compound  symmetry  functional  remark  density of states within about 0.2 eV of the Fermi level [states/eV per atom]
Zr3MoAl2N2  No. 156  WC  -  0.381
antiperovskite Sc3InC  -  rev-vdW-DF2  doubtful  0.151